First-principles data

Q: What does OFR2 give for a lithium substitutional on copper in Pt2CuZn [P4/mmm, tetragonal] (substituted fraction x = 1/8) (remark: doubtful: it includes the strain energy of another functional's geometry)?
A: The substitution energy E_sub is -0.8 eV.